DFT results

When SnBaF6 (space group Fm-3m) (under biaxial strain of -1.6% in the (111) plane) is calculated with DFT-PBEsol, the effective mass of electrons is 0.72 m₀.
We ran r²SCAN+rVV10 on ordered In4PbAs0.5P1.5 (space group Pm) and found that its mean density of states in a window of roughly ±0.4 eV centred on E_F is 0.282 states/eV per atom.
We ran DFT-PBEsol on Ni5Zn (space group Cmmm) and found that its B_0 is 210 GPa.
When C2H6Cl5TaTe (space group Cmc2_1) (under 2 GPa) is calculated with r²SCAN+D3(BJ), the theoretical direct band gap is 1.935 eV.
When TiMnCu2S4 (space group Fmm2) is calculated with DFT-PBEsol, the B_0 is 84 GPa.
We ran SCAN+rVV10 on Co2BC3 (space group Fmmm) (remark: doubtful) and found that its net magnetization is 0.39 μ_B/atom.
We ran DFT-r2SCAN on FeNi (space group P4_2/mmc) (input structure in space group P42/mmc) and found that its a is 3.530 Å, its c lattice constant is 7.181 Å, its ρ is 8.505 g/cc, its average nearest-neighbor distance ⟨d_NN⟩ is 2.496 Å and its minimum distance from Ni to any other atom is 2.496 Å. Experiment gives FeNi (tetrataenite, P4/mmm) a density of 8.275 g/cm³ (calculated from cell).
We ran DFT-r2SCAN on Ga3In2SbN3As3 (space group P31m) and found that its ΔE_f is -0.05 eV per atom.